Computed values

Cd5HgSe3Te3 (No. 156), neutral vacancy on the tellurium sublattice (site 2 of 3), 36-atom supercell, referenced to the pure elements
functional: DFT-r2SCAN
remark: doubtful: two programs disagree under PBEsol
defect formation energy: 2.05 eV

Y2Pt3CuGe4 (P-4m2), neutral Cu-on-Y antisite, 30-atom cell
functional: HISS
density of states within about 0.4 eV of the Fermi energy: 0.323 states/eV per atom

(10-10) Ti6CoSe2 surface (No. 189), film thickness 11.9 Å
functional: DFT-PBEsol
surface energy per unit area: 1.55 J/m^2

SrPdTe (No. 187)
functional: DFT-PBEsol
remark: without LO-TO splitting
highest Γ-point phonon frequency: 165 cm-1